compound  space group  system  theory  remark  result
alpha-quartz SiO2  -  boron dopant on a silicon site next to a germanium dopant on a silicon site (B_Si–Ge_Si), charge +1, spin 1, about C1 symmetry, nucleus: O with 2 Si at 1.59 to 1.63 Å, 2.6 Å from the atom with the most spin  r2SCAN on HSE06 geometries  HSE06, which gave the structure, may spread the hole too far  ¹⁷O quadrupole coupling constant -5.06 MHz; net spin within the atom's Voronoi cell 0.067 electrons
α-Al2O3  R-3c  interstitial Cu, charge 0, spin 1/2, about C1 symmetry, nucleus: O with 3 Al at 1.80 to 1.89 Å and 1 Cu at 2.03 Å, 2.45 Å from the atom with the most spin  DFT-HSE06  this charge is never the stable one; the sign means little, as η is near 1  ¹⁷O quadrupole coupling constant -2.27 MHz; η_Q 0.94